Simulation summary

Formula; Space group; Case; Method; Remark; Surface energy σ [J m-2]
tetragonal ZrPt8; I4/mmm, #139; (100) surface plane, 8.4-Å-thick slab; EAM (force field); -; 2.2
monoclinic Ag2Te3S; Cc, #9; (010) surface plane, 18.1-Å-thick slab; BEEF-vdW; doubtful: it includes the strain energy of another functional's geometry; 0.2
rhombohedral B4PAsSb2; R3m, #160; (11-20) surface plane, 7.0-Å-thick slab; DFT (PBEsol); -; 1.3
hexagonal Mg2PtSn; P63/mmc, #194; (0001) surface plane, 12.6-Å-thick slab; AM05; -; 1.1
hexagonal La2RuIr3; P63/mmc, #194; (10-10) surface plane, 14.1-Å-thick slab; r2SCAN meta-GGA; -; 1.7
tetragonal ScFeAl2; P4/mmm, #123; (110) surface plane, 4.1-Å-thick slab; HSE06 hybrid DFT; doubtful: it includes the strain energy of another functional's geometry; 1.3
tetragonal HfPd2Ag; P4/mmm, #123; (110) surface plane, 12.0-Å-thick slab; r2SCAN meta-GGA; -; 1.5
monoclinic CoNi4; C2/m, #12; (100) surface plane, 10.6-Å-thick slab; r2SCAN-L; doubtful: it includes the strain energy of another functional's geometry; 2.3
trigonal RhCo2Ni; P3m1, #156; (11-20) surface plane, 3.8-Å-thick slab; r2SCAN meta-GGA; doubtful: it includes the strain energy of another functional's geometry; 2.4
monoclinic PtPd5; C2/m, #12; (010) surface plane, 12.4-Å-thick slab; r2SCAN+SOC; doubtful: it includes the strain energy of another functional's geometry; 1.8
YScMn2CSi2; Cm; (010) surface, 7.4 Å film; PET-OMat-S (machine-learned potential); -; 1.9
triclinic Ca3SiO4Br2; P-1, #2; (110) surface plane, 8.8-Å-thick slab; r2SCAN meta-GGA; -; 0.7
Heusler TiCo2Sn; -; (110) surface plane, 6.4-Å-thick slab; DFT-LDA; doubtful: it includes the strain energy of another functional's geometry; 2.0
orthorhombic MoCo2; Cmcm, #63; (001) surface plane, 6.1-Å-thick slab; r2SCAN meta-GGA; doubtful: it includes the strain energy of another functional's geometry; 2.4
tetragonal Sc3AgIn2; P4/mmm, #123; (110) surface plane, 7.1-Å-thick slab; r2SCAN meta-GGA; -; 1.1
Cu2GeSe3; Cmc21; (100) surface, 11.7 Å film; r2SCAN+D3(BJ)-ATM; -; 0.4
hexagonal CaLaNi4Ge2; P-6m2, #187; (11-20) surface plane, 6.1-Å-thick slab; r2SCAN meta-GGA; -; 1.4
tetragonal Ti3Pd4; I4/mmm, #139; (001) surface plane, 10.2-Å-thick slab; r2SCAN+SOC; doubtful: it includes the strain energy of another functional's geometry; 2.2
FeAsSe; P21/c; (001) surface, 10.8 Å film; MACE-MPA-0 (machine-learned potential); doubtful: the cells may differ in a second way, such as a distortion that only some of them made, so their differences needn't come from the stated change; 1.0
orthorhombic Ti2ZnAl3; Cmmm, #65; (100) surface plane, 3.8-Å-thick slab; PET-MAD-S 1.6 (machine-learned potential); -; 1.9
NiCuIn4; P4/mmm; (101) surface, 14.3 Å film; PET-OMat-S (machine-learned potential); -; 0.7
tetragonal In2AlN3; I-4m2, #119; (100) surface plane, 8.4-Å-thick slab; DFT (PBEsol); -; 1.7
Sr2HfS4; Pbam; (100) surface, 14.6 Å film; rev-vdW-DF2; doubtful: it includes the strain energy of another functional's geometry; 1.0
Ti2NbCN2; I4mm; (110) surface, 8.6 Å film; r2SCAN+SOC; -; 1.6